First-principles data

According to PBEsol, monoclinic Br4 Cs2 I2 Te1 in C2/m (remark: doubtful: it relaxed to a cell whose proportions differ from the given one's by over 8%) has a ΔH_f of -1.18 eV atom⁻¹.
According to HSE06, rhombohedral Al4 N1 P3 in R3m (remark: doubtful: it includes the strain energy of another functional's geometry) has a ΔH_f of -0.66 eV atom⁻¹.
According to r²SCAN+rVV10, LaRhBiO6 in P312 has a ΔH_f of -1.77 eV atom⁻¹.
At the PBEsol level, ZrHfCN in I-4m2 shows a ΔH_f of -1.50 eV atom⁻¹.
According to HSE06, monoclinic ordered Mg0.5Cd0.5O in C2/c (remark: doubtful: it includes the strain energy of another functional's geometry) has a ΔH_f of -1.70 eV atom⁻¹.
At the LDA level, tetragonal Ti-Mo-Cu compound TiMoCu in P4/nmm (remark: doubtful: it includes the strain energy of another functional's geometry) shows a ΔH_f of -0.15 eV atom⁻¹.
At the SevenNet-0 (machine-learned potential) level, orthorhombic CrAs2 (chromium arsenide) in Pnnm (remark: not the ground state; doubtful: it relaxed to a cell whose proportions differ from the given one's by over 8%) shows a ΔH_f of -0.21 eV atom⁻¹.
At the PBEsol level, monoclinic O1 S5 Sr1 Ta2 in Cm shows a ΔH_f of -1.52 eV atom⁻¹.
At the LDA level, trigonal S2 Se2 Sn1 Zr1 in P-3m1 (remark: doubtful: it includes the strain energy of another functional's geometry) shows a ΔH_f of -0.93 eV atom⁻¹.
According to TM, orthorhombic Ag2 Fe1 S4 Si1 in Fmm2 (remark: doubtful: it includes the strain energy of another functional's geometry) has a ΔH_f of -0.31 eV atom⁻¹.
According to PBEsol, tetragonal Ge1 Hg1 K2 Se4 in I-42m has a ΔH_f of -0.69 eV atom⁻¹.
According to LDA, monoclinic Ca2 Mg1 O6 Te1 in C2/m (remark: doubtful: it includes the strain energy of another functional's geometry) has a ΔH_f of -2.70 eV atom⁻¹.
According to LDA, rhombohedral ordered Hg0.75Zn0.25S0.25Te0.75 in R3m has a ΔH_f of -0.24 eV atom⁻¹.
According to PET-OMAD-S (machine-learned potential), YTa2Ru3 in P4/mmm has a ΔH_f of -0.41 eV atom⁻¹.
According to r²SCAN, rhombohedral Cl1 Sb1 Sr2 in R-3m has a ΔH_f of -1.80 eV atom⁻¹.
According to r²SCAN, Sn6S5Te in C2/m has a ΔH_f of -0.37 eV atom⁻¹.
At the PBEsol level, monoclinic ordered CsBeBr0.5Cl2.5 in Cm shows a ΔH_f of -1.74 eV atom⁻¹.
According to HSE06, tetragonal Zr-Ti-Cu compound ZrTiCu in I4mm has a ΔH_f of -0.09 eV atom⁻¹.
At the SevenNet-0 (machine-learned potential) level, MgSc2CSn in P4/mmm shows a ΔH_f of -0.65 eV atom⁻¹.
At the r²SCAN+SOC level, orthorhombic ordered Sn0.2Ge0.4Si0.4 in Imm2 shows a ΔH_f of 0.09 eV atom⁻¹.
At the HSE06 level, cubic Ta-Ti-W compound TaTiW2 in Fm-3m (remark: doubtful: it includes the strain energy of another functional's geometry) shows a ΔH_f of 0.04 eV atom⁻¹.
According to LDA, tetragonal HfTa2V3C6 (hafnium tantalum vanadium carbide) in P4mm (remark: doubtful: it includes the strain energy of another functional's geometry) has a ΔH_f of -0.54 eV atom⁻¹.
According to r²SCAN, orthorhombic CaLaNi2Si4 (calcium lanthanum nickel silicide) in Amm2 has a ΔH_f of -0.71 eV atom⁻¹.
At the r²SCAN level, orthorhombic ordered Ga0.6Al0.4As0.2Sb0.8 in Imm2 shows a ΔH_f of -0.28 eV atom⁻¹.